Calculations on the Tl2PdClBr3(010) surface (Amm2, orthorhombic) (20.2 Å film) with mBEEF yield a valence band maximum below the vacuum level of 5.65 eV.
Calculations on the ordered K0.5Li0.5CuCl2(001) surface (I222, orthorhombic) (4.0 Å film) with PBEsol yield a valence band maximum below the vacuum level of 5.57 eV.
With r2SCAN+D3(BJ), we obtain for the ordered Rb0.5Li0.5Br(100) surface (Immm, orthorhombic) (6.4 Å film) a valence band maximum below the vacuum level of 6.02 eV.
Calculations on S incorporated on the Cl sublattice (SCl) in a sheet of TlOCl (1 in 8) with r²SCAN (remark: doubtful) yield a valence band maximum below the vacuum level of 7.51 eV.
Calculations on the Ca2Ge3O8(110) surface (C2/m, monoclinic) (5.1 Å film) with PBEsol yield a valence band maximum below the vacuum level of 7.06 eV.
With HSE06, we obtain for the Sr3AsSb(100) surface (Pmmn, orthorhombic) (9.5 Å film) a valence band maximum below the vacuum level of 3.31 eV.
With HSE06, we obtain for the K2CdSnS4(100) surface (I-42m, tetragonal) (15.4 Å film) a valence band maximum below the vacuum level of 6.74 eV.
Calculations on the ordered In0.5Ga0.5Te(101) surface (I4/mcm, tetragonal) (7.8 Å film) with HISS yield a valence band maximum below the vacuum level of 4.63 eV.
With MS1, we obtain for the (100) surface of Al2PAs (Pmn21) (5.9 Å film) a valence band maximum below the vacuum level of 5.84 eV.
Calculations on the K2TiF5(100) surface (Immm, orthorhombic) (8.0 Å film) with r²SCAN yield a valence band maximum below the vacuum level of 2.11 eV.
Calculations on the LiAuH2(11-20) surface (R-3m, rhombohedral) (7.8 Å film) with r²SCAN yield a valence band maximum below the vacuum level of 4.92 eV.
With PBEsol, we obtain for the MgY2Te4(010) surface (C2/m, monoclinic) (6.4 Å film) a valence band maximum below the vacuum level of 5.12 eV.
With LDA, we obtain for the ordered In0.5Al0.5N(010) surface (Pna21, orthorhombic) (10.0 Å film) a valence band maximum below the vacuum level of 5.85 eV.
With HSE06, we obtain for the ordered AlP0.4Sb0.6(100) surface (Imm2, orthorhombic) (6.2 Å film) a valence band maximum below the vacuum level of 5.46 eV.
Calculations on the KScO2(11-20) surface (P63/mmc, hexagonal) (8.0 Å film) with HSE12 yield a valence band maximum below the vacuum level of 4.35 eV.
With BEEF-vdW, we obtain for a sheet of Mo2VSe6 (Cm) (1 layer) a valence band maximum below the vacuum level of 5.64 eV.
Calculations on the Ca2W2N5(110) surface (C2/m, monoclinic) (14.0 Å film) with optB88-vdW yield a valence band maximum below the vacuum level of 2.23 eV.
With MS2, we obtain for the BeP2(001) surface (P41212, tetragonal) (4.2 Å film) a valence band maximum below the vacuum level of 5.63 eV.
With optPBE-vdW, we obtain for the (11-20) surface of In5N3P2 (R3m) (7.5 Å film) a valence band maximum below the vacuum level of 5.38 eV.
Calculations on the (11-20) surface of Sr2AgO2Br (R-3m) (4.0 Å film) with r²SCAN yield a valence band maximum below the vacuum level of 4.08 eV.
Calculations on an isolated sheet of CaMgP2Se6 (R3, rhombohedral) (3 layers) with r2SCAN+D3(BJ) yield a valence band maximum below the vacuum level of 6.49 eV.
With r²SCAN, we obtain for the Ge5Si4C(11-20) surface (R3m, rhombohedral) (3.8 Å film) a valence band maximum below the vacuum level of 4.83 eV.
With HSE06, we obtain for the (100) surface of ZnIn2GeN4 (I-42m) (9.5 Å film) a valence band maximum below the vacuum level of 6.18 eV.
With HISS, we obtain for the (010) surface of Ga5PAs2Sb2 (Cm) (4.1 Å film) a valence band maximum below the vacuum level of 5.81 eV.
With HSEsol, we obtain for a neutral Te-on-S antisite (TeS) in a sheet of Hf3S3Se2Te (36-atom cell) (remark: doubtful) a valence band maximum below the vacuum level of 5.95 eV.
Calculations on the (010) facet of avogadrite (KBF4) (8.2 Å film) with HSE06 yield a valence band maximum below the vacuum level of 10.39 eV.
Calculations on the RbMgSb(100) surface (P4/nmm, tetragonal) (17.0 Å film) with TM yield a valence band maximum below the vacuum level of 3.43 eV.
Calculations on a sheet of WMoS2Te2 (Pm) (1 layer) with HSE06 yield a valence band maximum below the vacuum level of 5.34 eV.
With PBEsol, we obtain for S incorporated on the Te sublattice (STe) (next to 3 Sb) in a sheet of ScSbSe2Te (1 in 6) (remark: doubtful) a valence band maximum below the vacuum level of 4.86 eV.
With LDA, we obtain for the orthorhombic BeSiN2(100) surface (12.4 Å film) a valence band maximum below the vacuum level of 6.08 eV.
Calculations on the ScIrO4(001) surface (P21/c, monoclinic) (7.0 Å film) with optPBE-vdW yield a valence band maximum below the vacuum level of 5.92 eV.
With r²SCAN, we obtain for the ThCrS3(001) surface (Pnma, orthorhombic) (8.8 Å film) (remark: not the ground state) a valence band maximum below the vacuum level of 4.68 eV.